DFT results

## Mg4SnSi [P4/mmm, #123]
HSE06 results
remark: doubtful: it includes the strain energy of another functional's geometry
energy of mixing from Mg2Si and Mg2Sn in the Fm-3m structure: 20.33 meV/atom